According to r2SCAN, an Au1 Pt3 Si1(113) slab (P4/nmm) has a surface formation energy of 1.50 J m⁻².

At the r2SCAN level, a Nd3 Ni6 Si2(110) slab (Im-3m) (treated as non-magnetic) shows a surface formation energy of 1.36 J m⁻².

At the r2SCAN level, the (110) surface of GaTiO3F (P4/m) (remark: perhaps lowered by a distortion) shows a surface formation energy of 0.55 J m⁻².

According to r²SCAN+rVV10, a Cs4 Se3 Zn1(101) slab (Pnma) has a surface formation energy of 0.26 J m⁻².

According to r2SCAN, a Ge3 Lu1 Sc2(010) slab (Cmcm) has a surface formation energy of 1.09 J m⁻².

According to r²SCAN+rVV10, the (100) surface of Ag3Al5S9 (P1) has a surface formation energy of 0.41 J m⁻².

At the r²SCAN+rVV10 level, a Cd1 I4 Pb1(121) slab (I4_1/a) shows a surface formation energy of 0.23 J m⁻².

At the r²SCAN+rVV10 level, the (100) surface of RaSrTi2O6 (Pm-3m) shows a surface formation energy of 1.24 J m⁻².

At the r2SCAN level, a (20-1)-oriented surface of LaYO3 (lanthanum yttrium oxide) (Cm) shows a surface formation energy of 0.81 J m⁻².

According to r2SCAN, a Co3 Fe4 Ir1(211) slab (Im-3m) has a surface formation energy of 2.71 J m⁻².

At the r2SCAN level, the (0001) surface of V3Mo2B12 (P6/mmm) shows a surface formation energy of 1.14 J m⁻².

At the LDA level, a Pd3 Ta1(10-10) slab (P6_3/mmc) shows a surface formation energy of 2.17 J m⁻².

According to r²SCAN+rVV10, a N2 Na1 Ta1(0001) slab (R-3m) has a surface formation energy of 1.35 J m⁻².

At the r²SCAN+rVV10 level, the (213) surface of Cu3PTe4 (I-42m) shows a surface formation energy of 0.49 J m⁻².

At the r2SCAN level, the (001) surface of Lu2Zn6Th2O6S7 (P-4m2) (remark: may be polar) shows a surface formation energy of 2.41 J m⁻².

According to r²SCAN+rVV10, a Ni1 Pd1 Te1(001) slab (P4/nmm) (treated as non-magnetic) has a surface formation energy of 0.70 J m⁻².

According to r²SCAN+rVV10, the (010) surface of Hg3SeS2 (Cc) has a surface formation energy of 0.31 J m⁻².

According to r2SCAN, a Ba6 O25 Sr4 V6(1-10) slab (P1) has a surface formation energy of 0.68 J m⁻².

At the r2SCAN level, a C2 N1 Re6(313) slab (Cmcm) shows a surface formation energy of 3.63 J m⁻².

At the r2SCAN level, a (100)-oriented surface of RbNbO3 (rubidium niobate) (P4mm) shows a surface formation energy of 0.77 J m⁻².

According to r²SCAN+rVV10, a Ge34 Sb5(001) slab (P-1) has a surface formation energy of 0.46 J m⁻².

According to r2SCAN, a Ga3 N4 Tc1(010) slab (Pmn2_1) has a surface formation energy of 1.09 J m⁻².

At the r²SCAN+rVV10 level, a Hg1 Mg4 S5(130) slab (I4/m) shows a surface formation energy of 0.56 J m⁻².

According to r2SCAN, an Ag3 As2 O7(11-1) slab (C2/c) has a surface formation energy of 0.36 J m⁻².